{"compound": "Ag1 As1 Ca2 Ge2 O12 Sc2", "space_group": "I41/acd", "method": "r²SCAN", "bulk modulus [GPa]": 121}